{"formula": "Pd-Cu compound Pd2Cu", "sg": "#139", "xc": "DFT (r2SCAN)", "shear modulus [GPa]": 55, "Young's modulus [GPa]": 150}
{"formula": "V-Al compound VAl2", "sg": "#141", "xc": "DFT (r2SCAN)", "shear modulus [GPa]": 90, "Young's modulus [GPa]": 220}
{"formula": "rock-salt InSe", "sg": "Fm-3m", "xc": "DFT (r2SCAN)", "shear modulus [GPa]": 13, "Young's modulus [GPa]": 36}
{"formula": "Tc2N", "sg": "P63/mmc", "xc": "DFT (r2SCAN)", "shear modulus [GPa]": 181, "Young's modulus [GPa]": 466}
{"formula": "YThN2 (yttrium thorium nitride)", "sg": "#123", "xc": "DFT (r2SCAN)", "shear modulus [GPa]": 103, "Young's modulus [GPa]": 259}
{"formula": "Sr-Mg-Ag compound SrMgAg2", "sg": "#62", "xc": "r2SCAN+rVV10", "shear modulus [GPa]": 15, "Young's modulus [GPa]": 40}
{"formula": "Mg-Ag-Ga compound Mg2Ag3Ga3", "sg": "#47", "xc": "DFT (r2SCAN)", "shear modulus [GPa]": 22, "Young's modulus [GPa]": 61}
{"formula": "La-Pt-In compound LaPtIn", "sg": "#189", "xc": "r2SCAN+rVV10", "shear modulus [GPa]": 33, "Young's modulus [GPa]": 90}